DFT results

compound, space group, case, functional, computed band gap [eV]
cubic cesium vanadium chloride (CsVCl6), "F-43m, no. 216", "(110) surface, 14.2 Å thin film", HISS, 2.54
BaIrAs2, Cmcm, "(001) surface, 9.0 Å film", HSEsol, 0.00